amorphous Ga2O3, Zr on Ga's site, mean over sites / HSE06 (remark: this method missed its lab check; a learned potential made the glass; only 1 of 6 sites gave a value) / ε_vert(-1→0) − E_VBM 1.51 eV / vertical defect level below Ec, charge state -1 to 0 2.24 eV